Calculated properties

1. intermetallic Sr₂PdIn₂Sn₄(101) surface (space group #139), slab thickness = 22.7 Å: r2SCAN+D3(BJ)-ATM density of states N(E) averaged over approximately EF ± 0.2 eV 0.400 states/eV per atom
2. TaNbSn (space group I4mm), (100) surface, 7.0 Å film: DFT-LDA density of states N(E) averaged over approximately EF ± 0.2 eV 1.006 states/eV per atom
3. intermetallic Zr₅AgIn₄ (space group #123): optB88-vdW density of states N(E) averaged over approximately EF ± 0.2 eV 0.664 states/eV per atom
4. intermetallic YNiAl₃(001) surface (space group #62), slab thickness = 21.1 Å: DFT-LDA density of states N(E) averaged over approximately EF ± 0.2 eV 0.441 states/eV per atom
5. intermetallic Mg₃RhCu₂(101̄0) surface (space group #164), slab thickness = 7.6 Å: BEEF-vdW density of states N(E) averaged over approximately EF ± 0.2 eV 0.376 states/eV per atom
6. Co4PtNi (space group P6/mmm), (11-20) surface, 8.0 Å film: HSE06 hybrid DFT (remark: doubtful: the cells may be in different spin or electronic states, so their differences needn't come from the stated change) density of states N(E) averaged over approximately EF ± 0.2 eV 0.282 states/eV per atom, near-EF spin polarization -14.74 %, maximum spin magnetic moment on a single atom 2.326 μ_B
7. aluminum silicide (Al₅Si) (space group #189), (101̄0) surface plane, slab thickness = 12.7 Å: r2SCAN meta-GGA (remark: doubtful) density of states N(E) averaged over approximately EF ± 0.2 eV 0.398 states/eV per atom
8. Mg4Pd2Ag3 (space group P-3m1): HSE06 hybrid DFT density of states N(E) averaged over approximately EF ± 0.2 eV 0.299 states/eV per atom
9. intermetallic MgRh₂Zn₂, (100) slab, ~14 Å thick, indexed on the ordered crystal's axes, outermost Zn replaced by Al: r2SCAN meta-GGA density of states N(E) averaged over approximately EF ± 0.2 eV 0.340 states/eV per atom
10. intermetallic LaY₅Bi₆(010) surface (space group #12), slab thickness = 6.7 Å: r2SCAN meta-GGA density of states N(E) averaged over approximately EF ± 0.2 eV 0.455 states/eV per atom
11. magnesium ruthenium oxide (MgRuO₄) (space group #14), (001) surface plane, slab thickness = 7.5 Å: GGA-PBEsol density of states N(E) averaged over approximately EF ± 0.2 eV 0.850 states/eV per atom
12. scandium telluride (ScTe₃) (space group #63), ultrathin sheet, 1-layer: DFT-LDA density of states N(E) averaged over approximately EF ± 0.2 eV 0.268 states/eV per atom
13. intermetallic Ti₂CoIn (space group #12): r2SCAN meta-GGA density of states N(E) averaged over approximately EF ± 0.2 eV 0.809 states/eV per atom
14. 1T-PdSe₂(112̄0) surface, slab thickness = 9.4 Å: DFT-LDA density of states N(E) averaged over approximately EF ± 0.2 eV 0.254 states/eV per atom
15. intermetallic Hf₂RhZn(110) surface (space group #123), slab thickness = 4.6 Å: r2SCAN meta-GGA (remark: doubtful) density of states N(E) averaged over approximately EF ± 0.2 eV 1.207 states/eV per atom
16. TaGe2 (space group P6222), (0001) surface, 11.2 Å film: r2SCAN meta-GGA density of states N(E) averaged over approximately EF ± 0.2 eV 0.605 states/eV per atom